- NiAg2Sn2 in P-6m2, using the NiCu2Sn2 cell parameters: r²SCAN-L calculated band gap 0.0 eV
- Ca2PdNiZn in Imm2, (001)-plane biaxial strain: -1.5%: HSE12s calculated band gap 0.0 eV
- CsPbO6I in P312, pressurized to 10 GPa: SCAN+rVV10 calculated band gap 2.1 eV
- PbZn4Te2Se3 in Cm, using the PbCd4Te2Se3 cell parameters: hybrid DFT (HSE06) calculated band gap 1.8 eV